At the HSE06 with r2SCAN's spin-orbit shift level, the 2D heterostructure MgI2/CdPSe3 shows a calculated lower sheet's gap of 2.37 eV and a calculated upper sheet's gap of 4.25 eV.

At the HSE06 with r2SCAN's spin-orbit shift level, BN on MoO3 (remark: unreliable, as it has next to no gap) shows a calculated lower sheet's gap of 3.04 eV and a calculated upper sheet's gap of 5.65 eV.